Calculated properties

Compound	Symmetry	Method	Electron density-of-states effective mass [mₑ]	Conduction band effective density of states N$_{c}$ at 300 K [cm⁻³]	E$_{CB2}$ − E$_{CB1}$ [eV]	Hole effective mass m$_{h}$* [mₑ]	m*$_{DOS}$,h [mₑ]	Effective density of states for holes at T = 300 K [cm⁻³]
SmHoNCl$_{3}$	C2/m, no. 12	r2SCAN+rVV10	1.6	5e+19	1.42	2.3	7.5	5.2e+20